Computed values

compound; space group; system; lab value; theory; remark; result
Cu4HfHg; F-43m, No. 216; -; -; LDA; -; volume 13.4 Å³ per atom
CPb4Si3; P3m1, No. 156; -; -; HSE06; -; "density of states within about 0.2 eV of the Fermi level 0.162 states/eV per atom; shear modulus (Hill average) 31.55 GPa; Young's modulus (Hill average) 79.37 GPa; elastic constant C11 98.29 GPa; elastic constant C12 38.70 GPa; elastic constant C13 23.01 GPa"
Ag2SiTe3; Imm2, No. 44; -; -; PET-OMat-S (machine-learned potential); without LO-TO splitting; highest zone-center phonon 338 cm⁻¹
HfO3Sr; Cmcm, No. 63; -; HfO3Sr (orthorhombic perovskite, Pnma): density 7.6 g/cm³; r2SCAN; -; "lattice constant a 8.130 Å; lattice constant b 8.225 Å; lattice constant c 8.183 Å; density 7.626 g/cm³; mean distance to the nearest neighbour 2.183 Å; shortest distance from Hf to its first shell of neighbours 2.077 Å"
Br2CaO4; Ccce, No. 68; -; -; HSE06+D3; without LO-TO splitting; highest zone-center phonon 790 cm⁻¹
Ba2AgAuAs2; P-6m2; -; -; vdW-DF-C09; -; computed band gap 0.00 eV
AlSe; Pnnm, No. 58; -; -; PET-OMat-S (machine-learned potential); -; volume 27.3 Å³ per atom
BrClH2K4; P2/m, No. 10; -; -; SevenNet-0 (machine-learned potential); -; volume 29.2 Å³ per atom
Cs2Te4TiZn; I-42m, No. 121; -; -; PET-OMat-S (machine-learned potential); -; bulk modulus 15 GPa
Au2MgSi2Ti; P-6m2, No. 187; -; -; r2SCAN; -; "density of states within about 0.2 eV of the Fermi level 0.287 states/eV per atom; spin polarisation near the Fermi level 39.91 %; largest spin moment on one atom 0.304 μB"
Co2LaLuSi2; Imma, No. 74; [100] axis strained uniaxially by +2.4%; -; HSE06; doubtful; computed smallest direct gap 0.530 eV
Al3Ga; C2/m, No. 12; -; -; BLYP; -; volume 18.4 Å³ per atom
ORb2SSeZn2; Cm, No. 8; -; -; LDA; -; electron effective mass 0.22 electron masses
Au2AsPO8; C2; +1.2% uniaxial strain along [010]; -; r2SCAN; -; "lowest optical phonon at the zone centre (negative if imaginary) 90.66 cm⁻¹; mean electronic relative permittivity 3.921; long-wavelength refractive index (mean over directions) 1.980"
AuCa2P; R3m, No. 160; -; -; optB88-vdW; doubtful: the gap is so narrow that the bands may be inverted; electron effective mass 0.49 electron masses
AgCl6Cs2Rh; Fm-3m, No. 225; -; -; r2SCAN; -; formation energy -1.43 eV per atom